Computed values

* the gas-phase silylation Sn(N(CH3)2)4 + SiH4 → Sn(N(CH3)2)3(SiH3) + HN(CH3)2: PW6B95-D3(BJ)//ωB97X-D3(BJ) (remark: not checked against measurements) enthalpy of activation at 298 K (singlet pathway, from separated reactants) 106.0 kJ/mol
* the reaction AlCpI2* → AlI2* + (Cp)* on Al/Cu-terminated η2-CuAl(001) (axes b < c < a): rev-vdW-DF2 (remark: this method puts whole depositions too far uphill; an adsorbate's ring lies on the surface, and has nearly left its metal) reaction energy at infinite separation of the adsorbed species 0.18 eV
* ZrO2:Sn (6.25 cat%) in the monoclinic P21/c phase, in-plane cell vectors of the polar phase's (111) plane scaled by +2% biaxial strain, own orientation of lowest energy, one special quasi-random Zr30Sn2O64 cell: r²SCAN+rVV10 CN_eff(Sn) 6.6, average bond distance of Sn to its bonded neighbors 2.117 Å, CN_eff(Zr) 6.7, average bond distance of Zr to its bonded neighbors 2.141 Å, CN_eff(O) 3.4, average bond distance of O to its bonded neighbors 2.137 Å
* Ti-for-Ni substitution at the Σ11 (113)[1-10] symmetric tilt grain boundary in cubic fluorite-type NiSi2, most favorable segregation site, 1 solute per 0.72 nm²: r²SCAN r_min(Ti–Si) measured from the solute 2.43 Å, r_min(Ti–Ni) measured from the solute 3.08 Å, Bader charge of the Ti solute 1.22 e, titanium solute atomic volume from Voronoi analysis 15.4 Å³
* polar orthorhombic (Pca21) Hf0.5Zr0.5O2 with Gd on 6.25% of the cation sites and compensating vacancies on 1.56% of the O sites, (001) film at +2% biaxial strain, one quasi-random Hf15Zr15Gd2O63 cell, uniform polarization reversal with the polar and spacer layers swapping roles: LDA (remark: the same calculation in r2SCAN+rVV10 missed its lab check; probably an upper bound; real films switch at far lower fields) Ec,int from the path's maximum slope, forward direction 23.0 MV/cm, backward-switching intrinsic Ec, from the steepest gradient of the energy–polarization path 24.3 MV/cm
* N(CH3)2 adlayer on the Al-terminated Ni2Al3(10-11) surface, cell cross-section 1.21 nm^2: rev-vdW-DF2 (remark: the surface itself rearranges; may be far too high, as forms that rebuild the surface were set aside) Φ(θ = 6.6 nm⁻²) 3.35 eV, Δq_Bader per adsorbate (mean, negative for electron gain) at 6.6 nm⁻² -0.84 e
* amorphous multicomponent oxide with In, Ga and Zn cations in a mole ratio of 5:1:6, O atom (bonded to 1 In, 1 Ga and 1 Zn at 1.84 to 2.15 Å), pristine, quenched model 5: r²SCAN with semicore states (remark: such values missed their lab check; a learned potential made the glass) ¹⁷O QCC (C_Q) 3.36 MHz
* reaction Ir(EtCp)(chd)* + O* → Ir(cyclo[CH2CHCHCHCHCH])(EtCp)* + OH* on Ir(211) precovered with 7.7 O per nm², 1.82 nm² cell, chd: 1,3-cyclohexadiene: harmonic transition-state theory on r²SCAN+rVV10//rev-vdW-DF2 (remark: the same calculation in rev-vdW-DF2 missed its lab check on clean surfaces' barriers; an adsorbate's ring lies on the surface, and has nearly left its metal; may be too fast, as any rise to the separated fragments isn't counted) lg(kf/s⁻¹) at 200 °C, site-normalised, unit coverages -5.1, lg(kf/s⁻¹) at 300 °C, site-normalised, unit coverages -1.9, lg(kf/s⁻¹) at 400 °C, site-normalised, unit coverages 0.3
* reaction Ru(tmm)(CO)3* → Ru(CH2C(CH)CH2)(CO)3* + H* on Al-terminated RuAl(100) precovered with 14.9 Al per nm², 1.61 nm² cell, tmm: trimethylenemethane: r²SCAN+rVV10//rev-vdW-DF2 (remark: the same calculation in rev-vdW-DF2 missed its lab check on clean surfaces' barriers; the surface itself rearranges; an adsorbed state may be short-lived; the layer is metastable; a lower path, on which other bonds change too, may exist) barrier height from the adsorbed reactant to the transition state 2.55 eV
* BCl3 on the clean W-terminated WC(0001) surface, undissociated, 1.14 molecules/nm²: r²SCAN+rVV10 (remark: this method missed its lab check; at best metastable, as a reacted form is lower in r2SCAN+rVV10) Ead (negative values indicate attraction to the surface) -2.25 eV
* amorphous multicomponent oxide with In, Ga and Zn cations in a mole ratio of 2:3:1, O atom (bonded to 2 In and 1 Ga at 1.85 to 2.21 Å), pristine, quenched model 3: LAK on r²SCAN geometries (remark: such values missed their lab check; a learned potential made the glass) ¹⁷O QCC (C_Q) 4.30 MHz
* SiO2/4H-SiC(11-20) stack, Si atom (bonded to 3 C at 1.87 to 1.88 Å and 1 Si at 2.17 Å; bonded to the added Si; 1.9 Å into the 4H-SiC from the interface) at Si on C's site (charge 0; 3.7 Å into the 4H-SiC from the interface) in a stack: PBEsol ΔSCF on HSE06 geometries (remark: atoms' shifts narrowly missed their lab check; one small model of the interface; the frozen core made Si's shifts 12% too large in test molecules) Si 2p BE shift (reference: mean peak position inside defect-free 4H-SiC) -0.65 eV, Si 2p initial-state shift with respect to the average binding energy in the interior of the 4H-SiC without the defect -0.54 eV, screening term in ΔEB(Si 2p), with the mean line inside the defect-free 4H-SiC taken as zero -0.11 eV